Computed values

With RPBE//r2SCAN+rVV10, we obtain for the reaction C6H6 → C6H5* + H* (by C-H scission) on bare Ru(0001) (1.01 nm² cell) (remark: not checked against measurements) an E(adsorbed products) − E(separated reactants) of -0.18 eV. With RPBE//rev-vdW-DF2, we obtain for the reaction CCHC(C)O* → CCC(C)O* + H* on Mo(321) (remark: not checked against measurements) a reaction energy with each species adsorbed separately of 0.04 eV.